At the HSE level, AgAuZnSiS4 [I-4] (+2% biaxial strain in the (001) plane, other dimensions held) (remark: doubtful) shows a direction-averaged hole mass m_h (harmonic mean) of 1.040 m₀.